According to HSE06-D3//r2SCAN+rVV10, atomic Cl adsorbed on α-cristobalite SiO2(101) with 4.9 Si-H per nm² (coverage 0.61 per nm², reacted: on 1 Si, H came loose from the slab, and in the surface 1 Si-H bond opened) (remark: not checked against measurements; other products may be lower) has a reactive adsorption energy E_ads vs. gas-phase adsorbate (more negative = stronger binding) of -0.98 eV.
According to HSE06-D3//r2SCAN+rVV10, BMe3 adsorbed on bare Si(100), with buckled dimers (p(2×2)) (coverage 0.85 per nm², reacted: split into BC2H6 (on Si) and CH3 (on Si), 1 B-C bond opened) (remark: the same calculation in r2SCAN+rVV10 missed its lab check; other products may be lower) has a reactive adsorption energy E_ads vs. gas-phase adsorbate (more negative = stronger binding) of -2.19 eV.